Computed values

CsCl-type NiTi by PET-OMat-S (machine-learned potential) -> ΔE relative to P21/m 39.48 meV atom⁻¹